When an N dangling bond (backed by two Si) with S in place of the N near the interface of nitrided SiO2 on Si(110) (located in Si, interface 2 at a distance of 0.2 Å) is calculated with DFT (r2SCAN) (remark: one site in one model; shallow levels aren't counted), the q for all EF within the Si band gap is 0.00 e.